An Au(Ga) center in gallium monoarsenide (charge-state-specific ground-state geometry) was studied in HSE (remark: the spin is unsure), where its lowest eigenvalue of the elastic dipole tensor in charge state 0 (positive for lattice expansion) equals -1.0 eV, its P_2 (q = 0), elastic dipole tensor eigenvalue with P_1 ≤ P_2 ≤ P_3 (positive for expansion) equals -0.1 eV and its P_1 in the 0 charge state (elastic dipole principal values ordered P_1 ≥ P_2 ≥ P_3, positive for dilatation of the crystal) equals 6.4 eV.
A nearest-neighbor Se(Si)–Pt(Si) pair in elemental silicon (charge-state-specific ground-state geometry) was studied in r²SCAN, where its lowest of the three principal elastic dipole components, charge +2, Fermi level pinned to the VBM (positive = lattice dilation) equals -3.9 eV, its P_2 (principal elastic dipole components ordered P_1 ≤ P_2 ≤ P_3, positive = expansive), q = +2, E_F = E_VBM equals -3.9 eV and its maximum principal elastic dipole, charge +2, E_F − E_VBM = 0 (positive for expansion) equals 13.5 eV.